Calculated properties

crystal & symmetry & system & method & remark & result \\
\hline
O on N's site with added H near the interface of Al2O3 on GaN(0001) & - & 4.1 Å into the GaN from interface 1, the Ga face, (0001), of GaN against Al2O3 & HSE06 & one site in one model; a metastable level; the passivant doesn't stay bonded at the defect; this method missed its lab check & defect transition level (+1/0) above EV of GaN 1.11 eV \\
a-Y2O3 & - & reaction Y-O + H2 → Y-H + H-O of one molecule with one Y-O bond, at the bond with the lowest transition state found & r2SCAN+rVV10 & barely checked against measurements; a learned potential made the glass; probably about 0.2 eV too low, to judge by coupled cluster on molecules; the search is unsure in glasses with a metal; the molecule may have easier ways to react; includes the molecule's move from another atom, where it may react more easily & transition-state energy above the molecule's lowest state beside the bond 0.09 eV \\
baddeleyite (ZrO2) & - & H–Y defect pair (H(i)–Y(Zr)), charge -1, spin 1/2, about C1 symmetry, nucleus: Zr with 7 O at 2.08 to 2.26 Å, 3.24 Å from the atom with the most spin & DD-PBE0 on HSE06 geometries & this charge is never the stable one & integrated spin magnetization in the atom's Voronoi volume 0.158 electrons \\
alpha-GaN & - & In–Ca defect pair (In(Ga)–Ca(Ga)), charge +1, spin 1, about Cs symmetry, nucleus: In with 4 N at 2.08 to 2.12 Å, part of the defect, 4.83 Å from the atom with the most spin & r2SCAN on HSE06 geometries & - & NQCC of ¹¹⁵In -71.0 MHz; integrated spin magnetization in the atom's Voronoi volume 0.000 electrons \\
α-Al2O3 & - & H–Ga defect pair (H(i)–Ga(Al)), net spin 1 μB at charge -2 and 0 μB at charge -3, in a metastable form at charge -3 & HSE06 & the pair isn't bound at some charges & configuration-coordinate difference ΔQ between the q = -2 and q = -3 equilibrium geometries 1.64 amu^½ Å; maximum atomic displacement between charge states -2 and -3 0.14 Å \\
the reaction Al(N(CH3)2)2(CH3O)* → Al(N(CH3)2)2* + CH3O* on Al-terminated D023-ZrAl3(110) & - & - & harmonic transition-state theory on rev-vdW-DF2 & this method missed its lab check on barriers & 200 °C forward rate constant, log10(k/s⁻¹) 5.9; 300 °C forward rate constant, log10(k/s⁻¹) 7.3; 400 °C forward rate constant, log10(k/s⁻¹) 8.3; 300 °C reverse rate constant per site at unit coverages, log10(k/s⁻¹) 7.0; common logarithm of the reaction probability per molecule striking the surface from the gas at 300 °C 0.0 \\
reaction Rh(acac)(cod)(g) + 22 HCOOH(g) → Rh(s) + 35 CO(g) + 41/2 H2(g) + 11 H2O(g) & - & acac: acetylacetonate, cod: 1,5-cyclooctadiene & ωB97M-V with measured sublimation enthalpies & this method missed its lab check & 298 K reaction enthalpy 23.09 eV \\
low-cristobalite SiO2(101) carrying 4.9 non-geminal silanols per nm², with 2.5 HCl per nm² added & - & one impact of a neutral 50 eV Ar atom, incident along the normal, on a line that passes 1.64 Å from O 0.3 Å below the top and 1.97 Å from H at the top, slab at 0 K & r2SCAN & not checked against measurements; a longer run might end differently; one trajectory, not a mean & residual energy change of the relaxed slab with the Ar and everything it emitted, at rest, versus the pristine slab and the isolated projectile 11.51 eV \\
amorphous mixed oxide of indium, gallium and zinc in the atomic proportions 1:2:1 & - & O atom (neighbours Ga at 1.90 Å (which has 5 O), Ga at 1.92 Å (4 O), Zn at 2.08 Å (4 O), Zn at 2.31 Å (4 O)), defect-free, quenched sample 8, rearranged to a lower form, 1 eV broadening, energy scale calibrated to ZnO's measured peak & r2SCAN with a full core hole & not checked against measurements; a learned potential made the glass & maximum cross-section σ_max of the 1st of 2 O K-edge absorption peaks 1.22 Mb; absolute height of the 2nd of 2 peaks in the oxygen K-edge absorption spectrum 1.14 Mb \\
GaAlSb2 & P-4m2 & Pd on Al's site, an ordered alloy, with the pure elements as reservoirs & rev-vdW-DF2 with HSE06 band edges & not checked against measurements & formation energy (EF = Eg/2) 1.37 eV; most stable charge state with the Fermi level at midgap -1 e \\
w-AlN & - & N–Y defect pair (N(i)–Y(Al)), charge -3, atom: Y with 5 N at 2.13 to 2.40 Å, part of the defect & r2SCAN & - & ground-state q_Bader(Y) 1.93 e \\
oxidative attack of H2SO5 on the Si–Ge bond of the SiH3–GeH3 cluster model of SiGe in water & - & 3 further explicit waters, etchant at 1 mol/L, its parts already together, one-step oxidation & r2SCAN-D4/SMD//B3LYP-D4 & this method missed its lab check; the change with temperature is unreliable; another saddle is lower in this method; ωB97M-V's barriers for Ge and SiGe are far above those from measured etch rates & log10 of the per-bond transition state theory rate in s⁻¹ at 80 °C with 1 M preformed etchant complex -1.9; log10 of the per-bond transition state theory rate in s⁻¹ at 130 °C with 1 M preformed etchant complex -1.2 \\
MoO2Br2 on Si-terminated tetragonal MoSi2(112) with 19.4 preadsorbed Mo atoms per nm² & - & 1.24 nm² cell & optB88-vdW//rev-vdW-DF2 & the same calculation in rev-vdW-DF2 missed its lab check on clean surfaces; the surface itself rearranges; an adsorbed state may be short-lived; it may split as it lands & chemisorption or physisorption energy (negative if bound) -7.51 eV \\
non-crystalline HfO2 carrying 6.7 fluorine atoms per nm² of surface & - & surface Hf atom (bonded to 5 O and F, and to N of the adsorbate; 3.4 Å below the adsorbate-free surface's top heavy atom) beside intact adsorbed trisilylamine, coverage 0.84 per nm² & r2SCAN on r2SCAN+rVV10 geometries & one small patch, and a learned potential made the glass; the surface is metastable, as it has a lower form & Bader atomic charge q(Hf) in the electronic ground state 2.64 e; Bader charge on Hf in the core-hole state, including the charge of the hole 2.78 e \\
amorphous indium gallium oxide with an atomic In:Ga ratio of 3:1 & - & In atom (bonded to 6 O; 3.41 Å from the defect) at interstitial H (charge -1; as a hydroxyl; nearest metals In at 2.6 Å, In at 2.6 Å, In at 2.7 Å, In at 2.7 Å and In at 3.1 Å) & HSE06 on r2SCAN geometries & such values missed their lab check, which had only other elements; a learned potential made the glass; metals trap two of the electrons, and in HSE06 such forms are almost never as stable as charge +1; includes a lasting rearrangement of the glass & C_Q(¹¹⁵In) 169 MHz \\
AlH3(N(CH3)3) adsorbed on Al-terminated Al3Ta(110) precovered with 15.1 F per nm² & - & 1.4 nm² cell & rev-vdW-DF2 & the surface itself rearranges; the layer rearranges into a lower form than its reference; an adsorbed state may be short-lived; the layer has a lower arrangement that the search missed; the search may have missed a lower arrangement of the layer; may include a further rebuilding of the surface & smallest bond length between H of the adsorbate and Al of the surface 1.78 Å; internal Al-N bond length of the adsorbate 2.13 Å; length of the longest C-N bond within the adsorbed species 1.49 Å; length of the longest Al-H bond within the adsorbed species 1.68 Å \\
an O vacancy with added N near the interface of orthorhombic HfO2(100) on amorphous SiO2 & - & 0.7 Å into the orthorhombic HfO2 from interface 1 & HSE06 & one site in one model; shallow levels aren't counted; the defect moves or rebonds away from this site; includes a wider rearrangement of the stack; a more oxidized form may be more stable; its depth differs with its charge & most stable charge state for EF at the valence band maximum of orthorhombic HfO2 5 e; equilibrium defect charge state for EF at the orthorhombic HfO2 CBM -1 e \\
reaction ScCp2Cl* → ScCpCl* + (Cp)* on Al/Sc-terminated Al3Sc(111) precovered with 3.4 CH3CH(CH2)CH3 per nm² & - & 2.03 nm² cell & optB88-vdW//rev-vdW-DF2 & the same calculation in rev-vdW-DF2 missed its lab check on clean surfaces' barriers; DFT didn't follow the whole path; it binds differently on the clean surface; the clean surface's value is doubtful & ETS(covered) − ETS(clean), both relative to the gas phase 3.08 eV \\
amorphous In-Zn oxide (In:Zn = 1:1) & - & O atom (bonded to 2 In and 2 Zn; 3.43 Å from the defect) at an O vacancy (charge +2; the missing O was bonded to 4 In; nearest metals In at 2.3 Å, In at 2.5 Å, In at 2.7 Å, In at 2.8 Å and Zn at 3.1 Å) & LAK on r2SCAN geometries & such values missed their lab check; a learned potential made the glass; includes a lasting rearrangement of the glass & ¹⁷O quadrupole coupling C_Q (eQV_zz/h) 4.10 MHz \\
amorphous indium zinc oxide with an atomic In:Zn ratio of 1:5 & - & Zn atom (bonded to 4 O; 2.84 Å from the defect) at interstitial H (charge -1; as a hydroxyl; nearest metals Zn at 2.4 Å, Zn at 2.5 Å, Zn at 2.7 Å, Zn at 2.8 Å and Zn at 2.8 Å) & r2SCAN & such values missed their lab check; a learned potential made the glass; it may ionize in a larger cell; metals trap two of the electrons, and in HSE06 such forms are almost never as stable as charge +1 & ⁶⁷Zn NQCC (C_Q) 15.3 MHz; EFG asymmetry parameter η 0.87 \\
reaction Ir(hfac)(CO)2* → Ir(hfac)(CO)* + CO* on Ir(111) precovered with 11.2 Al per nm² & - & 1.61 nm² cell, hfac: hexafluoroacetylacetonate & r2SCAN+rVV10//rev-vdW-DF2 & the same calculation in rev-vdW-DF2 missed its lab check on clean surfaces' barriers; the surface itself rearranges; the search may have missed a lower arrangement of the layer & ETS relative to the gas-phase reactant -5.54 eV \\
W & Pm-3n & Fe migration by the vacancy mechanism, on W's site, paired with a vacancy of W & r2SCAN & - & Bader charge on Fe in the most stable configuration -0.17 e; magnetic moment of Fe in the lowest-energy state 2.43 Bohr magnetons; ΔV_rel (ground state) -10.9 Å3; closest Fe-W contact in the lowest-energy structure 2.69 Å \\
bare silicon (001) surface with a 2×1 reconstruction & - & band of the antisymmetric Si-Cl stretch of Cl bonded to Si (one mode per cell) at the reacting site after the step SiCl2(g) → SiCl2* (at neighbouring atoms of two dimers in one row (bare Ge and bare Ge)), 2.4 nm² cell & r2SCAN+rVV10 & the product may have lower forms & harmonic vibrational wavenumber ν̃ 552 cm⁻¹ \\
gaseous Co(CH3NC(CH2)NCH3)(Me-amd) & - & Me-amd: N,N'-dimethylacetamidinate & PBE0-D3(BJ)//ωB97X-D3(BJ) & a ground state's spin is unsure & energy of the triplet relative to the quintet -10.9 kJ/mol \\
CH3C* dissociation into CH3* and C* on the Co/Si-terminated CoSi2(110) surface & - & - & rev-vdW-DF2 & - & dTS(C–C) of the breaking bond 2.26 Å; modulus of the imaginary harmonic frequency of the transition structure on a rigid slab 246 cm⁻¹; q_ads(TS), net Bader charge -1.85 e; ZPE difference between transition state and initial state -0.08 eV \\
bixbyite In2O3 & Ia-3 & Ag on In's site, charge +1, spin 1/2, on the In site with 6 O at a mean 2.18 Å, about Ci symmetry, nucleus: In with 6 O at 2.12 to 2.26 Å, 3.37 Å from the atom with the most spin, mean of 2 alike & PBEsol on HSE06 geometries & - & integrated spin magnetization in the atom's Voronoi volume -0.001 electrons \\
reaction Cu(P(CH3)3)(acac)* → Cu(P(CH3)3)* + acac* on Al-terminated θ-CuAl2(001) precovered with 16.4 H per nm² & - & 1.83 nm² cell, acac: acetylacetonate & r2SCAN+rVV10//rev-vdW-DF2 & the same calculation in rev-vdW-DF2 missed its lab check on clean surfaces' barriers; the surface itself rearranges; a bond is so stretched that an adsorbate may be little more than its pieces; the layer rearranges into a higher form than its reference, and a lower one may exist; an adsorbed state may be short-lived; it may split as it lands; may include a further rebuilding of the surface; further bonds break past the saddle & forward barrier Ea,fwd, referenced to the adsorbed reactant 0.16 eV \\
amorphous InGaZnO4 & - & Ga atom (bonded to 4 O; 2.55 Å from the defect) at interstitial H (charge -1; as a hydroxyl; nearest metals Ga at 2.6 Å, Ga at 2.7 Å, In at 2.9 Å, Ga at 3.0 Å and Ga at 3.4 Å) & HSE06 on r2SCAN geometries & such values missed their lab check; a learned potential made the glass; metals trap two of the electrons, and in HSE06 such forms are almost never as stable as charge +1; includes a lasting rearrangement of the glass; the sign means little, as η is near 1 & ⁷¹Ga quadrupole coupling constant (C_Q) 25.7 MHz \\
4H-SiC & - & C–S defect pair (C(i)–S(C)), on the hexagonal site of C, net spin 1 μB at charge +1 and 0 μB at charge 0, in a metastable form at charge 0 & HISS & other motions may carry the capture; such barriers missed their lab check, and real ones can be far lower & Marcus-theory energy barrier to electron capture, initial charge +1 0.41 eV \\
O grain-boundary diffusion in fcc Ag along the Σ5 (210)[001] symmetric tilt boundary & - & - & RPBE & the same calculation in r2SCAN missed its lab check & O interstitial migration barrier along [001] 0.17 eV; O interstitial migration barrier along [1-20] 0.21 eV \\
the gas-phase protolysis SiH(CH3)2(NH2) + NH3 → SiH(CH3)(NH2)2 + CH4 & - & - & PBE0-D3(BJ)//ωB97X-D3(BJ) & - & ΔH_rxn at 298 K -61.8 kJ mol⁻¹ \\
amorphous In-Zn oxide (In:Zn = 5:1) & - & In atom (bonded to 4 O and 1 H; to 5 O without the defect; 2.05 Å from the defect) at an O vacancy holding two H (charge 0; as two H on metals; the missing O was bonded to 2 In and 1 Zn; nearest metals Zn at 1.9 Å, In at 2.2 Å, In at 2.4 Å, Zn at 3.2 Å and In at 3.4 Å) & LAK on r2SCAN geometries & such values missed their lab check, which had only other elements; a learned potential made the glass; the structure isn't a minimum in HSE06 & C_Q(¹¹⁵In) -223 MHz \\